Calculated properties

Q: What does HSE06+D3(BJ) give for 1T-GeS2 in P-3m1 (remark: doubtful: it includes the strain energy of another functional's geometry)?
A: The energy relative to the P3121 structure is 17.20 meV/atom.

Q: What does MACE-MPA-0 (machine-learned potential) give for rutile-type zirconia?
A: The energy relative to the P3121 structure is -278.7 meV/atom.